DFT results

## O-decorated Σ3(112)/[1-10] STGB in fcc-Rh, interstitial, 5.65 solute atoms/nm²
r2SCAN results
remark: the solute changed the boundary's structure
smallest distance between an oxygen atom and any rhodium atom: 1.98 Å
Q<sub>Bader</sub> of solute O: -0.88 e
change in grain boundary normal expansion with respect to the clean boundary: 0.35 Å